Calculated properties

[DFT (r2SCAN)] NaNiBi (Pnma): shear modulus = 17 GPa, Young modulus = 46 GPa
[r2SCAN+rVV10] Ba3SnTe5 (I4/mcm): shear modulus = 14 GPa, Young modulus = 37 GPa
[DFT (r2SCAN)] Tc9Al8Ge10 (Pmm2): shear modulus = 138 GPa, Young modulus = 333 GPa
[DFT (r2SCAN)] PbTeO3 (P41): shear modulus = 21 GPa, Young modulus = 53 GPa
[DFT (r2SCAN)] Co13Ni3 (Amm2): shear modulus = 101 GPa, Young modulus = 265 GPa
[DFT (LDA)] rock-salt GaN: shear modulus = 166 GPa, Young modulus = 408 GPa; vs expt.: GaN (P63mc): shear modulus = 118 GPa, Young's modulus = 290 GPa
[r2SCAN+rVV10] K2Cd3Te4 (Pnma): shear modulus = 11 GPa, Young modulus = 27 GPa
[r2SCAN+rVV10] NaW2O4F5 (P1): shear modulus = 10 GPa, Young modulus = 26 GPa